First-principles data

ordered Al0.75In0.25P (space group No. 215), under uniaxial strain of -0.5% in the [001] direction; PET-OMAD-S (machine-learned potential); lowest optical phonon at the zone centre (negative if imaginary) 82.40 cm⁻¹
Hg4SeTe3 (space group P-43m), -1.2% uniaxial strain along [111]; GGA-PBE (remark: without LO-TO splitting); top optical phonon 138 cm-1